At the DFT (PBEsol) level, the point defect Ta_Ba in EuGe2-type BaSi2 (1-in-9 replacement) shows an average DOS within approximately ±0.4 eV of the Fermi level of 0.437 states/eV per atom.
According to DFT (PBEsol), the (010) HfNb2MoC4 surface (C2/m) (7.9 Å slab) has an average DOS within approximately ±0.2 eV of the Fermi level of 0.527 states/eV per atom.